Simulation summary

| Compound | Space group | Case | Functional | Remark | Result |
|---|---|---|---|---|---|
| Hf3TiZr8N4 | C2/m | - | DFT-PBEsol | - | N(E) within ~0.4 eV of EF 0.622 states/eV per atom; mixing energy relative to HfZr2N and TiZr2N in the Immm structure 7.517 meV per atom |
| In2Al5GeSb6 | P1 | pair in the far arrangement | DFT-HSE06 | - | calculated HOMO-LUMO energy gap ΔEHL 0.000 eV |
| Sr2IrO3 | Immm | - | DFT-r2SCAN | - | N(E) within ~0.2 eV of EF 0.255 states/eV per atom |
| VCrIr6 | P-6m2 | iron-for-iridium substitution (site 2 of 2), 1 of 18 replaced | DFT-HSE06 | - | ΔE_sub 2.0 eV |
| ZrSnS3Se | Cm | nanosheet, 1-layer-thick film | DFT (LDA) | doubtful: it includes the strain energy of another functional's geometry | formation energy per atom -0.9 eV per atom |
| SrCo2Ga2 | I4/mmm | - | DFT (LDA) | - | N(E) within ~0.2 eV of EF 0.381 states/eV per atom |
| ScTi2Zn6 | P6/mmm | - | DFT-PBEsol | - | C33 129.3 GPa; C44 62.07 GPa; Poisson's ratio (Voigt–Reuss–Hill average) 0.249; longitudinal wave velocity of the polycrystalline aggregate 5.445 km/s; transverse wave speed cT in a polycrystalline solid 3.148 km/s; Debye temperature from elastic wave velocities 419.9 K |
| Ta2Mo | P4/nmm | W substituting for Mo, 1 in 8 | DFT-r2SCAN | - | cell length a 3.231 Å; unit-cell parameter c 9.895 Å; average bond length at the dopant site (14 nearest neighbors) 2.973 Å; relative change in volume per atom 0.066 % |
| Mg3Nb6O11 | P-3m1 | tungsten-for-niobium substitution, 1 of 12 replaced | r2SCAN+D3(BJ)-ATM | - | ΔE_sub 1.8 eV |
| Sr2SnI6 | C2/m | nanosheet, 1-layer-thick film | HISS+SOC | - | CBM effective mass 0.49 m₀ |
| fergusonite yttrium tantalate | C2/c | palladium-for-yttrium substitution, 1 of 4 replaced | DFT-r2SCAN | - | calculated HOMO-LUMO energy gap ΔEHL 0.894 eV |
| Zr3TiSe2Te6 | P2/m | - | rev-vdW-DF2 | - | volume 28 A^3/atom |